| Formula | Case | Functional | Remark | Decadic logarithm of the rate coefficient in s⁻¹ for reaction out of the adsorbed state at 250 °C |
|---|---|---|---|---|
| amorphous SiO2 with 4.1 OH per nm² | reaction O-H* + HfCl4 → O-HfCl3* + HCl at a full inhibitor layer of benzoic acid (bound by PhCOOH + OH* → C7H5O2* + H2O; 3.4 per nm²), 1.45 nm² cell, gas at 10 Pa | transition-state theory on rev-vdW-DF2//r2SCAN+rVV10 | not checked against measurements; one patch of a glass that a learned potential made; the slab has a lower form; with estimated vibrations | -5.0 |
| bare Cu(111) surface | reaction HfCpCl3 → Hf(C5H5)Cl2* + Cl* (HfCpCl3 = trichloro(cyclopentadienyl)hafnium) at a full inhibitor layer of acetic acid (bound by AcOH → C2H3O2* + ½ H2; 6.7 per nm²), 1.48 nm² cell, gas at 10 Pa | transition-state theory on rev-vdW-DF2//r2SCAN+rVV10 | not checked against measurements; an unconfirmed saddle; the inhibitors move aside, over an unknown barrier; with estimated vibrations | 1.7 |
| hydroxylated monoclinic ZrO2(-111), with 4.5 bridging OH per nm² | reaction O-H* + Ru(cymene)(chd) → O-Ru(chd)(cymene·H)* (Ru(cymene)(chd) = (1,3-cyclohexadiene)(p-cymene)ruthenium), 1.33 nm² cell, gas at 10 Pa | transition-state theory on ωB97M-V//r2SCAN+rVV10 | r2SCAN+rVV10 missed its lab check on sticking probabilities; a lower path may exist; with estimated vibrations | -5.4 |
| a-HfO2 (6.7 OH/nm²) | reaction [C6H4FN]H* + Hf(NMe2)4 → [C6H4FN]Hf(NMe2)3* + HNMe2 (Hf(NMe2)4 = tetrakis(dimethylamido)hafnium) at a full inhibitor layer of FC6H4NH2 (bound by FC6H4NH2 + OH* → C6H5NF* + H2O; 3.3 per nm²), less one molecule per cell,, 1.19 nm² cell, gas at 10 Pa | transition-state theory on ωB97M-V//r2SCAN+rVV10 | not checked against measurements; one patch of a glass that a learned potential made; with estimated vibrations | 0.2 |